Computed values

Q: What does r²SCAN+rVV10 give for Ba₂ScGaSe₅ (space group Cmc2₁)?
A: The per-axis rms displacement of Ba atoms from equilibrium at 298 K is 0.107 Å, the per-axis rms displacement of Sc atoms from equilibrium at 298 K is 0.099 Å, the per-axis rms displacement of Ga atoms from equilibrium at 298 K is 0.106 Å and the per-axis rms displacement of Se atoms from equilibrium at 298 K is 0.103 Å.

Task: estimate the r²SCAN+U result for Ba3TiNb2O9 (space group P-3m1).
Answer: per-axis rms displacement of Ba atoms from equilibrium at 298 K 0.073 Å, per-axis rms displacement of Ti atoms from equilibrium at 298 K 0.059 Å, per-axis rms displacement of Nb atoms from equilibrium at 298 K 0.052 Å and per-axis rms displacement of O atoms from equilibrium at 298 K 0.075 Å

Task: estimate the r2SCAN meta-GGA result for K₂Zn₂Si₈O₁₉ (space group C2).
Answer: per-axis rms displacement of K atoms from equilibrium at 298 K 0.131 Å, per-axis rms displacement of Zn atoms from equilibrium at 298 K 0.089 Å, per-axis rms displacement of Si atoms from equilibrium at 298 K 0.079 Å and per-axis rms displacement of O atoms from equilibrium at 298 K 0.116 Å

Task: estimate the r2SCAN meta-GGA result for Na₃Y(CO₃)₃ (space group Ama2).
Answer: per-axis rms displacement of Na atoms from equilibrium at 298 K 0.118 Å, per-axis rms displacement of Y atoms from equilibrium at 298 K 0.076 Å, per-axis rms displacement of C atoms from equilibrium at 298 K 0.092 Å and per-axis rms displacement of O atoms from equilibrium at 298 K 0.114 Å

Task: estimate the r²SCAN+rVV10 result for chalcopyrite lithium indium telluride.
Answer: per-axis rms displacement of Li atoms from equilibrium at 298 K 0.175 Å, per-axis rms displacement of In atoms from equilibrium at 298 K 0.141 Å and per-axis rms displacement of Te atoms from equilibrium at 298 K 0.141 Å

Q: What does r2SCAN meta-GGA give for MnRhTiSe₄ (space group Cm)?
A: The per-axis rms displacement of Mn atoms from equilibrium at 298 K is 0.106 Å, the per-axis rms displacement of Rh atoms from equilibrium at 298 K is 0.090 Å, the per-axis rms displacement of Ti atoms from equilibrium at 298 K is 0.091 Å and the per-axis rms displacement of Se atoms from equilibrium at 298 K is 0.089 Å.

Task: estimate the r²SCAN+rVV10 result for NaLiPb2Br6 (space group R3).
Answer: per-axis rms displacement of Na atoms from equilibrium at 298 K 0.175 Å, per-axis rms displacement of Li atoms from equilibrium at 298 K 0.211 Å, per-axis rms displacement of Pb atoms from equilibrium at 298 K 0.167 Å and per-axis rms displacement of Br atoms from equilibrium at 298 K 0.178 Å

Q: What does r²SCAN+rVV10 give for cadmium hydroxychloride (space group P6₃mc)?
A: The per-axis rms displacement of Cd atoms from equilibrium at 298 K is 0.132 Å, the per-axis rms displacement of O atoms from equilibrium at 298 K is 0.113 Å, the per-axis rms displacement of H atoms from equilibrium at 298 K is 0.192 Å and the per-axis rms displacement of Cl atoms from equilibrium at 298 K is 0.124 Å.

Task: estimate the r2SCAN meta-GGA result for YBiV₂O₈ (space group I-4m2).
Answer: per-axis rms displacement of Y atoms from equilibrium at 298 K 0.073 Å, per-axis rms displacement of Bi atoms from equilibrium at 298 K 0.081 Å, per-axis rms displacement of V atoms from equilibrium at 298 K 0.070 Å and per-axis rms displacement of O atoms from equilibrium at 298 K 0.102 Å

Task: estimate the r²SCAN+rVV10 result for ZnTe (space group P63mc).
Answer: per-axis rms displacement of Zn atoms from equilibrium at 298 K 0.125 Å and per-axis rms displacement of Te atoms from equilibrium at 298 K 0.108 Å

Task: estimate the r2SCAN meta-GGA result for Ca2N2S (space group C2/c).
Answer: per-axis rms displacement of Ca atoms from equilibrium at 298 K 0.100 Å, per-axis rms displacement of N atoms from equilibrium at 298 K 0.114 Å and per-axis rms displacement of S atoms from equilibrium at 298 K 0.089 Å

Q: What does r2SCAN meta-GGA give for Ti(PO₄)F (space group C2/c)?
A: The per-axis rms displacement of Ti atoms from equilibrium at 298 K is 0.071 Å, the per-axis rms displacement of P atoms from equilibrium at 298 K is 0.069 Å, the per-axis rms displacement of O atoms from equilibrium at 298 K is 0.093 Å and the per-axis rms displacement of F atoms from equilibrium at 298 K is 0.098 Å.